- Y₃Pd₉B₂ [P4/mmm]: r2SCAN total magnetic moment per atom 0.00 μB per atom
- EuCl9 [P1]: r2SCAN+rVV10 (remark: the magnetic order is undecided) total magnetic moment per atom 0.60 μB per atom
- Li₂LaTa₂O₇ [I4/mmm]: r2SCAN total magnetic moment per atom 0.00 μB per atom
- CdZnGe2O6 [R-3]: r2SCAN total magnetic moment per atom 0.00 μB per atom
- MgAgGa [Pnma]: r2SCAN total magnetic moment per atom 0.00 μB per atom
- MoTcCH [R3m]: r2SCAN total magnetic moment per atom 0.00 μB per atom
- V₂ZnGa₄ [P4/mbm]: r2SCAN+rVV10 total magnetic moment per atom 0.00 μB per atom
- LiCoTi2O6 [R3]: r2SCAN+rVV10 total magnetic moment per atom 0.00 μB per atom
- Na₅MgSnSb [R3m]: r2SCAN+rVV10 total magnetic moment per atom 0.00 μB per atom
- Ni8Bi8SI2 [Pmmn]: r2SCAN+rVV10 total magnetic moment per atom 0.00 μB per atom
- Ti₂B₂C [R3̄m]: r2SCAN total magnetic moment per atom 0.00 μB per atom
- Ti₂NbB₄Cl₂ [P3̄m1]: r2SCAN+rVV10 total magnetic moment per atom 0.00 μB per atom
- LiFe₂P₂ [I4/mmm]: PBE total magnetic moment per atom 0.00 μB per atom
- ICl [Cmcm]: r2SCAN+rVV10 total magnetic moment per atom 0.00 μB per atom
- Hf2Zr2CN3 [R-3m]: PBEsol total magnetic moment per atom 0.00 μB per atom
- KSb₃O₄Cl₂ [Amm2]: r2SCAN+rVV10 total magnetic moment per atom 0.00 μB per atom
- Na₂Al₂O(BO₃)₂ [C2]: r2SCAN total magnetic moment per atom 0.00 μB per atom
- Sr(IO₃)₂ [P2₁]: r2SCAN total magnetic moment per atom 0.00 μB per atom
- Cu₃Be₄As [Im3̄m]: r2SCAN total magnetic moment per atom 0.00 μB per atom
- CsBiF₄ [Pnma]: rev-vdW-DF2 total magnetic moment per atom 0.00 μB per atom
- rhombohedral CdTiO₃: vdW-DF3-opt2 total magnetic moment per atom 0.00 μB per atom
- delafossite Ag₃Zn₂SbO₆: r2SCAN+rVV10 total magnetic moment per atom 0.00 μB per atom
- KNa₅H₄F₂ [C2/m]: r2SCAN+rVV10 total magnetic moment per atom 0.00 μB per atom
- Li₂Ge₃SiTe₅ [P3m1]: r2SCAN+rVV10 total magnetic moment per atom 0.00 μB per atom
- K₂HgO₂ [I4/mmm]: r2SCAN total magnetic moment per atom 0.00 μB per atom
- Mn₂SnAs₂ [P3̄m1]: r2SCAN+rVV10 total magnetic moment per atom 0.00 μB per atom
- NdRu₂B₂ [Fddd]: r2SCAN (remark: 4f moments left out) total magnetic moment per atom 0.00 μB per atom
- Ba₃Ga₃SbSi₂O₁₄ [P321]: r2SCAN total magnetic moment per atom 0.00 μB per atom
- Cu₂SnTe₃ [Imm2]: r2SCAN+rVV10 total magnetic moment per atom 0.00 μB per atom
- LiCdGaF₆ [P3̄1c]: PBE total magnetic moment per atom 0.00 μB per atom
- FeCoGaSi [F-43m]: r2SCAN total magnetic moment per atom 0.00 μB per atom
- Ag₅Te₂Br [P4/ncc]: r2SCAN total magnetic moment per atom 0.00 μB per atom